amorphous SiO2 with an OH coverage of 4.1 nm⁻², etch step (*O)SiF3 + HF(g) → *OH + SiF4(g) (HF breaking the last Si-O back bond; once the site has reacted with 2 HF), initial bond lengths at one Si site: Si–F 1.56, 1.57, 1.57 Å, Si–O 1.60 Å, cell area 1.45 nm² / HSE06-D3(BJ)//r2SCAN+rVV10 (remark: r2SCAN+rVV10 missed its lab check on barriers; a lower path may exist; one patch of a glass that a learned potential made; one site of one small amorphous model; the surface is metastable, as it has a lower form) / activation energy Ea, referenced to the adsorbed state 1.35 eV / TS energy relative to separated reactants 0.84 eV / reverse reaction barrier with the products still adsorbed 1.19 eV
aluminum in Fm-3m, Mo_Al + O_i defect complex, 108-site cell, d_pair = 3.44 Å, 2 host neighbors in common, CN(O–Al) = 4 / r2SCAN meta-GGA / excess relaxation volume of the pair over the two separated defects combined 0.8 Å³ / greatest distance moved by a host atom 0.18 Å / partial charge on molybdenum from Bader analysis -2.15 e / shortest molybdenum-aluminum distance 2.74 Å / off-center displacement of Mo 0.06 Å / partial charge on oxygen from Bader analysis -1.86 e